{"compound": "HfPN3", "space_group": "Amm2", "system": "Si substituting for P, 1 in 6", "method": "WC", "remark": "doubtful: it includes the strain energy of another functional's geometry", "substitution energy [eV]": -0.57}
{"compound": "ordered Sn0.25Si0.75", "space_group": "R3m", "system": "Sn-site Al, 1-in-7 replacement", "method": "GGA-PBEsol", "substitution energy [eV]": 0.14}